Simulation summary

Within CCSD(T)//ωB97X-D3(BJ), gaseous Mo(O)Me (name: methyloxomolybdenum) (remark: not checked against measurements; a ground state's spin is unsure) is found to have an adiabatic electron affinity of 1.14 eV and an anion vertical detachment energy of 1.11 eV.
Within ωB97X-D3(BJ), the gas-phase oxidative addition Mo(CH2CHCH2)Cp(CO) + NH3 → MoH(CH2CHCH2)(NH2)Cp(CO) is found to have an activation entropy at 298 K and 1 bar (from separated reactants, singlet path) of -162.3 J/(mol K) and a zero-point contribution to the activation enthalpy (from separated reactants, singlet path) of -0.7 kJ/mol.
a substrate-free HfO₂ film 5 cation layers thick, cut parallel to the (112) plane of the tetragonal P42/nmc crystal (Miller indices referred to a 3.6 × 3.6 × 5.2 Å cell, clean surface, symmetry-constrained) was studied in r2SCAN+rVV10 (remark: not checked against measurements; keeps its phase only while its symmetry is held), where its mean bond length in cation layer 1 (counted from the surface, mean of both faces) equals 2.089 Å, its mean bond length in cation layer 2 (counted from the surface, mean of both faces) equals 2.136 Å and its mean bond length in cation layer 3 (counted from the surface, mean of both faces) equals 2.175 Å.
An O vacancy (charge +1; the missing O was bonded to 2 Ga and 2 Zn; nearest metals Ga at 1.7 Å, Zn at 2.0 Å, Ga at 2.5 Å, Zn at 2.7 Å and Zn at 2.9 Å) in amorphous gallium zinc oxide with an atomic Ga:Zn ratio of 1:1 was studied in HSE06 on r2SCAN geometries (remark: not checked against measurements; a learned potential made the glass; this form is never the stable one in HSE06), where its standard deviation of the whole ESR pattern from In, Ga and H hyperfine splittings equals 76.0 mT, its standard deviation of the whole ESR pattern from In, Ga and H hyperfine splittings (without the nucleus that adds most) equals 4.4 mT and its participation ratio of the spin (as a share of a cell of about 160 atoms) equals 0.036.
Within r2SCAN + one-dimensional multiphonon theory with HSE06 coupling, Ge replacing Si adjacent to the N vacancy in β-N₄Si₃ (on N bonded to 3 Si at 1.74 Å on average, magnetization 0 μB per cell at charge -1 and 1 μB per cell at charge -2, not the lowest-energy form at charge -1) (remark: from an extrapolated curve; such values missed their lab check badly, and real capture can be far faster) is found to have a direct multiphonon capture cross-section at 300 K (electron capture at charge -1) of 1.4e-18 cm².
an isolated pair of neutral Fe and Y atoms (lowest electronic state found, head-on collision, by centre-of-mass energy) was studied in scalar-relativistic Hartree-Fock (remark: not checked against measurements), where its distance of closest approach (at 10 eV) equals 1.616 Å, its distance of closest approach (at 30 eV) equals 1.289 Å, its distance of closest approach (at 100 eV) equals 1.012 Å, its distance of closest approach (at 300 eV) equals 0.801 Å, its distance of closest approach (at 1000 eV) equals 0.587 Å and its distance of closest approach (at 3000 eV) equals 0.407 Å.
The removal of one surface atom as SiH3(g) on Si(110) with a full top-site H termination (one H per top Si atom) after adsorbing 6.4 H per nm² (surface area of 1.25 nm² per cell) was studied in r2SCAN+rVV10 (remark: not checked against measurements; a rebuilt layer, which a real surface needn't reach; an upper bound), where its removal energy (at the easiest site found, with any ligands taken from the surface) equals 3.11 eV.
The ligand transfer F* + SOCl2 → Cl* + SOFCl, which hands Cl to a top Zn atom (originally bonded to 4 F and 1 O) on fluorinated wurtzite ZnO(10-10), with 11.9 F per nm² (1.34 nm² cell) was studied in ωB97M-V//r2SCAN+rVV10 (remark: not checked against measurements; the surface is metastable, as it has a lower form), where its adsorption energy before reaction (negative if bound) equals -0.56 eV, its reaction energy (from the separated reactants to the adsorbed products, before desorption) equals -0.47 eV and its reaction energy (from the separated reactants to the separated products, in the surface's lowest form found) equals -0.73 eV.
Within PBE0-D3(BJ)//ωB97X-D3(BJ), the gas-phase dissociative ionization e⁻ + Ir(CNMe) → Ir + CNMe⁺ + 2 e⁻ (CNMe: methyl isocyanide) (remark: not checked against measurements) is found to have a thermochemical threshold energy at 0 K of 14.02 eV.
Within DD-r2SCAN, Si replacing Hf in ordered Hf₀.₅Zr₀.₅O₂ (Pc, monoclinic) (alloy with ordered site occupancies, energetically preferred defect structure taken separately for each charge) (remark: the supercell may bias an open shell's anisotropy; not checked against measurements) is found to have a slope of the formation energy with tensile biaxial strain in the (001) plane (charge -1, Fermi level at the valence band top) of -72 meV/% and a slope of the formation energy with tensile strain under uniaxial stress along [100] (charge -1, Fermi level at the valence band top) of -1 meV/%.
Within transition-state theory on ωB97M-V//r2SCAN+rVV10, the reaction GaH(g) + H* → GaH2* (insertion in a surface bond) at a surface N atom on H-covered GaN(0001̄) surface (three out of four top-layer atoms carry H, 1.05 nm² simulation cell) (remark: not checked against measurements) is found to have a log10 of the rate of crossing the barrier in s⁻¹ (from the gas at 1 Torr, per free site, 700 °C) of 2.6, a log10 of the rate of crossing the barrier in s⁻¹ (from the gas at 1 Torr, per free site, 900 °C) of 2.8, a log10 of the rate of crossing the barrier in s⁻¹ (from the gas at 1 Torr, per free site, 1100 °C) of 2.9, a log10 of the rate constant of crossing the barrier in s⁻¹ (from the adsorbed state, 700 °C) of 5.6, a log10 of the rate constant of crossing the barrier in s⁻¹ (from the adsorbed state, 900 °C) of 6.9 and a log10 of the rate constant of crossing the barrier in s⁻¹ (from the adsorbed state, 1100 °C) of 7.8.
Within r²SCAN, wurtzite ZnO with Na on 16.7% of the cation sites and Al on 16.7% of the cation sites (stress-free, one quasi-random Zn32Na8Al8O48 cell) (remark: not checked against measurements) is found to have a longitudinal sound speed along c at open circuit of 6.14 km/s.
The reaction O-H* + Zr(NMe2)4 → O-Zr(NMe2)3* + HNMe2 (first ligand exchange) on hydroxylated monoclinic ZrO2(001), with 7.5 bridging OH per nm² (1.07 nm² cell) was studied in r2SCAN+rVV10 (remark: crowded by its periodic images), where its zero-point correction to the adsorption energy before reaction equals 0.07 eV.
Be on Si's site in 3C-SiC (F-43m) (in its lowest form at each charge) was studied in DD-r2SCAN (remark: the spin is unsure; not checked against measurements), where its transition level above valence band (0/-1) equals 0.60 eV, its pressure coefficient of the transition level's height above the valence band (0/-1) equals 0 meV/GPa and its pressure coefficient of the transition level's depth below the conduction band (0/-1) equals -2 meV/GPa. As measured, SiC (6H, P63mc) has a defect level above the valence band of 0.6 eV (for Be, acceptor, one of several levels listed).
Within r2SCAN+rVV10, wurtzite GaN with Y on 16.7% of the cation sites ((0001) film at -1% biaxial strain, one quasi-random Ga40Y8N48 cell) (remark: not checked against measurements) is found to have an electromechanical coupling kt² of 3.8 %.
Within PBE0-D3(BJ)/SMD//B3LYP-D4 with no outer waters, the aqueous conversion of [WO2F(OH)2(H2O)]⁻ (distorted octahedral, singlet) to [WO3F]⁻ (tetrahedral, singlet) (mass-balanced with liquid-phase water) (remark: not checked against measurements) is found to have a standard Gibbs energy change at 25 °C of -5.7 kJ/mol.
the reaction Al(C2H5)(acac)* → Al(acac)* + C2H5* on Al/Co-terminated CoAl(110) (acac: acetylacetonate) was studied in harmonic transition-state theory on optB88-vdW//rev-vdW-DF2 (remark: the same calculation in rev-vdW-DF2 missed its lab check on barriers), where its log10 of the backward rate constant in s⁻¹ (300 °C, per site at unit coverages) equals 8.0.
Within HSE06, C on O's site in β-Ga2O3 (C2/m) (in its lowest form at each charge) (remark: an unsure charge correction; not checked against measurements) is found to have a relaxation volume (charge +4, Fermi level at the valence band top) of 10.6 Å³ and a relaxation volume (charge +4, Fermi level at the conduction band bottom) of 40.2 Å³.
SiH2I2 adsorbed on a full inhibitor layer of (dimethylamino)trimethylsilane (bound by SiMe3(NMe2) + H* → SiC3H9* + C2H7N; 0.7 per nm²) on SiOCH model surface of methylated a-SiO₂ (2.8 Si-CH₃/nm², 1.4 OH/nm²) (A = 1.45 nm² per cell) was studied in transition-state theory on ωB97M-V//r2SCAN+rVV10 (remark: not checked against measurements; one patch of a glass that a learned potential made; the slab may have a lower form; with estimated vibrations), where its log10 of the rate constant of molecular desorption in s⁻¹ (250 °C) equals 12.1.
Ir(CO)₃(a) → Ir(CO)₂(a) + CO(a) on the iridium (211) surface was studied in optB88-vdW//rev-vdW-DF2 (remark: the same calculation in rev-vdW-DF2 missed its lab check), where its activation barrier from the adsorbed reactant equals 0.07 eV.
the Ti(NH)F₄* + H* → Ti(NH)F₃* + HF* step on the (100) surface of TiN with mixed N/Ti termination was studied in harmonic transition-state theory on optB88-vdW//rev-vdW-DF2 (remark: the same calculation in rev-vdW-DF2 missed its lab check on barriers; a reactant or product has no intact minimum), where its log10 of the forward rate constant in s⁻¹ (200 °C, per site at unit coverages) equals -3.7, its log10 of the forward rate constant in s⁻¹ (300 °C, per site at unit coverages) equals -0.8 and its log10 of the forward rate constant in s⁻¹ (400 °C, per site at unit coverages) equals 1.3.
Ta(NtBu)(NEt2)3 adsorbed on bare InP(110) (non-dissociative adsorption, θ = 0.51 nm⁻²) was studied in HSE06-D3//r2SCAN+rVV10 (remark: the same calculation in r2SCAN+rVV10 missed its lab check), where its adsorption energy (negative if bound) equals -1.83 eV.
Within B3LYP-D4/C-PCM, the transition state in the aqueous oxidation of the Ge-Si bond of GeH(GeH3)(SiH3)-SiH3 (a cluster model of SiGe) by peracetic acid (3 further explicit waters, etchant at 1 mol/L, one-step oxidation; at this point: Ge-O forms, Si-O forms, Ge-Si breaks, O-O breaks and H transfer) is found to have a Ge-Si distance (bond to the leaving group) of 2.500 Å, a magnitude of the imaginary frequency of 480 cm-1, a Ge-O distance (forming bond) of 2.680 Å and an angle between the forming bond and the bond to the leaving group of 42 degrees.
Within ωB97M-V//ωB97X-D3(BJ), the gas-phase dissociation Si(O)MeCl⁺ → SiOCl + CH3⁺ (remark: not checked against measurements) is found to have a dissociation energy at 0 K of 3.39 eV.
Within scalar-relativistic r2SCAN, an isolated neutral Ne–Mn atom pair (minimum-energy electronic state among those found) is found to have a highest occupied orbital energy (0.125 Å apart) of -6.06 eV, a highest occupied orbital energy (0.15 Å apart) of -6.16 eV, a highest occupied orbital energy (0.2 Å apart) of -5.40 eV, a highest occupied orbital energy (0.25 Å apart) of -4.83 eV, a highest occupied orbital energy (0.3 Å apart) of -4.52 eV and a highest occupied orbital energy (0.35 Å apart) of -4.01 eV.
Ir on W's site in amorphous W4N (mean over sites) was studied in PBEsol on r2SCAN geometries (remark: not checked against measurements; a learned potential made the glass), where its substitution energy (against bulk Ir and bulk W) equals -0.40 eV.
gaseous TiCl4(PH3)⁻ (doublet, anion of: tetrachloro(phosphine)titanium) was studied in ωB97X-D3(BJ), where its shortest Ti-Cl distance (center to ligand) equals 2.310 Å, its longest Ti-Cl distance (center to ligand) equals 2.321 Å, its Ti-P distance equals 2.630 Å, its smallest Cl-Ti-Cl angle equals 97 degrees, its largest Cl-Ti-Cl angle equals 121 degrees and its smallest Cl-Ti-P angle equals 78 degrees.
V_O in a-InGaZnO₄ (cooling rate 3 K/ps) (structure 6, 168 atoms per cell) was studied in HISS + transition-state theory with r2SCAN prefactors (remark: a learned potential made the glass; not checked against measurements), where its log10 of the defect's diffusivity in cm²/s (at 100 °C, Fermi level at the conduction band minimum, with trapping at charge 0) equals -26.2, its log10 of the defect's diffusivity in cm²/s (at 200 °C, Fermi level at the conduction band minimum, with trapping at charge 0) equals -21.0, its log10 of the defect's diffusivity in cm²/s (at 300 °C, Fermi level at the conduction band minimum, with trapping at charge 0) equals -17.6 and its log10 of the defect's diffusivity in cm²/s (at 400 °C, Fermi level at the conduction band minimum, with trapping at charge 0) equals -15.3.
the reaction of H₂O₂ with SiH(OH)(GeH₃)₂ in water to give H₂O and SiH(OH)(GeH₃)(OGeH₃) (undissociated species, c = 1 mol/L, pure H2O as implicit solvent only) was studied in ωB97M-V/SMD//B3LYP-D4 (remark: checked against only a few measurements), where its Gibbs energy of reaction at 25 °C equals -455.6 kJ/mol and its electronic energy of reaction equals -470.1 kJ/mol.
The reaction Si-H + H2O → Si-OH + H2 of one molecule with one Si-H bond in amorphous Si₅₂N₅₆H₁₆ (a model of Si-rich SiN:H at 13 at.% H concentration) (arithmetic mean across 3 typical bonds) was studied in rev-vdW-DF2 on r2SCAN+rVV10 geometries (remark: the same calculation in r2SCAN+rVV10 missed its lab check on reaction energies; the glass is a bond-switching model), where its reaction energy (from the free gas and the empty glass, with the by-product removed to the gas, negative if favourable) equals -0.97 eV.
the gas-phase dissociation CF3OCF=CF2 → CF3O + C2F3 (parent molecule: perfluoro(methyl vinyl ether)) was studied in PBE0-D3(BJ)//ωB97X-D3(BJ) (remark: not checked against measurements), where its bond dissociation energy at 0 K equals 4.62 eV.
Within r2SCAN+rVV10, the initially bare (100) surface of MgO after replacing 8.5 O per nm² with 2 F each (surface area of 1.41 nm² per cell) (remark: a rebuilt layer, which a real surface needn't reach) is found to have a shift of the vacuum level from the unmodified surface (against the potential deep in the slab) of 1.59 eV.